Calculated properties

When Cu2(OH)3Cl (atacamite, Pnma) is measured, the density is 3.76 g/cm³. We ran r2SCAN meta-GGA on Cu2(OH)3Cl (C2/m) and found that its D_calc is 3.76 g/cc.
When Cu₅Cr₂O₁₈P₄ (C2) is calculated with r²SCAN+U, the D_calc is 4.35 g/cc.
When Mn₃As (Cmcm) is calculated with r2SCAN meta-GGA, the D_calc is 6.51 g/cc.
Measurements on SnBa2Te5 (monoclinic) find a density of 5.845 g/cm³ (calculated from lattice parameters, X-ray). When SnBa₂Te₅ (Cm) is calculated with r²SCAN+rVV10, the D_calc is 5.63 g/cc.
We ran r2SCAN meta-GGA on Np₃NiTl₂O₁₂ (C2/m) and found that its D_calc is 7.36 g/cc.
We ran r²SCAN+U on MoOF₂ (I4/mcm) and found that its D_calc is 4.21 g/cc.
We ran r2SCAN meta-GGA on TaSc₆O₁₂ (R3̄) and found that its D_calc is 4.91 g/cc.
We ran r2SCAN meta-GGA on Ga₃Au₄ (I4/mmm) and found that its D_calc is 13.6 g/cc.
When Sr5P3 (P63/mcm) is calculated with r²SCAN+rVV10, the D_calc is 3.73 g/cc.
When Pd₂CeGe₂ (I4/mmm) is calculated with r2SCAN meta-GGA, the D_calc is 8.69 g/cc.
When WHoO₄Cl (C2/m) is calculated with r2SCAN meta-GGA, the D_calc is 6.21 g/cc.
When TiInF₅ (Immm) is calculated with r²SCAN+U (remark: elastically unstable), the D_calc is 3.19 g/cc.